[PBEsol] a single Mo adatom on one layer of pseudomorphic Pt on Ru(0001) (remark: the same calculation in r2SCAN+rVV10 missed its lab check on metal adatoms; the added element's arrangement is assumed): adsorption energy relative to the free atom (negative = bound) = -3.835 eV
[r²SCAN+rVV10] isolated Sb adatom on Cu(111) (remark: not checked against measurements): adsorption energy relative to the free atom (negative = bound) = -3.307 eV
[PBEsol] lone Ru atom adsorbed on W(110) with both in-plane lattice constants expanded by 3% (remark: the same calculation in r2SCAN+rVV10 missed its lab check on metal adatoms): adsorption energy relative to the free atom (negative = bound) = -7.696 eV
[PBEsol] isolated Ru adatom on Rh(100) (remark: the same calculation in r2SCAN+rVV10 missed its lab check on metal adatoms; functionals disagree on its spin): adsorption energy relative to the free atom (negative = bound) = -6.207 eV
[PBEsol] isolated Ti adatom on Ta(110) (remark: the same calculation in r2SCAN+rVV10 missed its lab check on metal adatoms; functionals disagree on its spin): adsorption energy relative to the free atom (negative = bound) = -5.383 eV
[r²SCAN+rVV10] Rh monomer on bare InP(110) (remark: this method missed its lab check on metal adatoms; it lies within the top layers, so is no ordinary adatom): adsorption energy relative to the free atom (negative = bound) = -4.277 eV
[RPBE] isolated Bi adatom on Mo(110) (remark: the same calculation in r2SCAN+rVV10 missed its lab check on metal adatoms): adsorption energy relative to the free atom (negative = bound) = -3.745 eV